Computed values

compound & method & remark & exchange rate per path with a surface atom at 25 °C [s⁻¹] & exchange rate per path with a surface atom at 100 °C [s⁻¹] & exchange rate per path with a surface atom at 250 °C [s⁻¹] & exchange rate per path with a surface atom at 400 °C [s⁻¹] \\
\hline
lone Ru ad-atom on Cu(110) & transition-state theory on PBEsol with r²SCAN+rVV10's prefactor & the same calculation in r2SCAN+rVV10 missed its lab check on barriers; the adatom is metastable, as it's lower once it enters or rearranges the surface; the prefactor is assumed, and may be tenfold off & 6.2e+06 & 8.3e+07 & 1.6e+09 & 8.4e+09 \\